Calculated properties

NiZn2 (#65) | r2SCAN | formation energy: -0.18 eV per atom
La2BeO4 (#14) | r2SCAN | bulk modulus: 124 GPa
ordered TlIn0.5Ga0.5Te2 (#121) | r2SCAN+rVV10 | formation energy: -0.46 eV per atom
CsBa5Ta3Nb3O18 (Pmm2) | r2SCAN | contrast of the reflectance between polarisations at 633 nm: 5 points | redness a* less yellowness b*: 46